Computed values

When a substrate-free Hf0.5Zr0.5O2 film with a thickness of 8 cation layers, cut parallel to the (011) plane of the polar Pca21 crystal (polarization along the c axis, alternating Hf/Zr layers, coverage of 3 HCl per 37 Å² on each surface) is calculated with r2SCAN+rVV10 (remark: the same calculation in HSE06 missed its lab check; it may have no barrier to the lower form; some molecules are loosely bound and turn easily; sensitive to the arrangement of H; only metastable; the k-mesh can miss a band edge), the bulk-based ionization potential (IP) of the negative polar face is 8.45 eV.